formula; space group; case; method; remark; result
monoclinic HfO₂; P2₁/c; W–Si complex (W_{Hf}–Si_{Hf}), M_tot = 0 μ_B at q = +2, M_tot = 1 μ_B at q = +1; DD-r2SCAN + one-dimensional multiphonon theory with HSE06 coupling; "from an extrapolated curve; other routes probably dominate; such values missed their lab check badly, and real capture can be far faster"; electron capture cross-section σ_n at room temperature via direct multiphonon emission, defect charge q = +2 before capture 1.9e-22 cm²
4H-SiC; -; C–C complex (Cᵢ–Cᵢ), M_tot = 0 μ_B at q = +2, M_tot = 1 μ_B at q = +1; DD-r2SCAN + one-dimensional multiphonon theory with HSE06 coupling; such values missed their lab check badly, and real capture can be far faster; direct multiphonon-emission cross section for valence-band hole capture at room temperature, q = +1 2.1e-18 cm²
zinc-blende GaAs; F-43m; Si on As's site next to a vacancy of Ga, net spin 1 μB at charge -1 and 0 μB at charge -2; r2SCAN + one-dimensional multiphonon theory with HSE06 coupling; "one charge is never the lowest (negative U); depends on the cell's size; from an extrapolated curve; other routes probably dominate; such values missed their lab check badly, and real capture can be far faster"; direct multiphonon-emission cross section for valence-band hole capture at room temperature, q = -2 1.3e-16 cm²
InGaZnO₄; P2/m; N–Li complex (N_{O}–Li_{Zn}), cation-ordered structure, O site coordinated by 2 Ga + 2 Zn (mean distance 2.03 Å), total magnetic moment 1 μB for q = -1 and 0 μB for q = -2; DD-r2SCAN + one-dimensional multiphonon theory with HSE06 coupling; "the pair isn't bound at some charges; depends on where the coupling is taken; such values missed their lab check badly, and real capture can be far faster"; electron capture cross-section σ_n at room temperature via direct multiphonon emission, defect charge q = -1 before capture 2.6e-20 cm²
wurtzite ZnO; -; vacancy–Ag complex (V_{Zn}–Ag_{Zn}), M_tot = 2 μ_B at q = +1, M_tot = 1 μ_B at q = 0; DD-r2SCAN + one-dimensional multiphonon theory with HSE06 coupling; "the spin is unsure; the carrier changes its orbital on the way; from an extrapolated curve; near or past the s-wave limit, so it only shows fast capture; such values missed their lab check badly, and real capture can be far faster"; direct multiphonon-emission cross section for valence-band hole capture at room temperature, q = 0 3.7e-14 cm²
theta-Al₂O₃; -; Al vacancy (V_{Al}), at the Al site with 4 O neighbors (average distance 1.77 Å), spin moment 2 μB in the -1 charge state and 1 μB in the -2 charge state, with the -1 charge state in a metastable structure; HISS + one-dimensional multiphonon theory with HSE06 coupling; "from an extrapolated curve; near or past the s-wave limit, so it only shows fast capture; depends on where the coupling is taken; such values missed their lab check badly, and real capture can be far faster"; direct multiphonon-emission cross section for valence-band hole capture at room temperature, q = -2 6.6e-13 cm²
rutile SnO2; P42/mnm; Al on Sn's site, net spin 1 μB at charge 0 and 0 μB at charge -1; DD-r2SCAN + one-dimensional multiphonon theory with HSE06 coupling; "the carrier changes its orbital on the way; other routes probably dominate; such values missed their lab check badly, and real capture can be far faster"; electron capture cross-section σ_n at room temperature via direct multiphonon emission, defect charge q = 0 before capture 1.9e-22 cm²
beta-Ga₂O₃; -; vacancy–Ca complex (V_{O}–Ca_{Ga}), O site with 3 Ga neighbours at a mean 1.91 Å and Ga site with 6 O neighbours at a mean 2.00 Å, magnetic moment 1 μ_B at q = 0 and 0 μ_B at q = -1, metastable configuration at q = -1; HISS + one-dimensional multiphonon theory with HSE06 coupling; "one charge is never the lowest (negative U); the host also self-traps holes; from an extrapolated curve; other routes probably dominate; such values missed their lab check badly, and real capture can be far faster"; direct multiphonon-emission cross section for valence-band hole capture at room temperature, q = -1 1.7e-24 cm²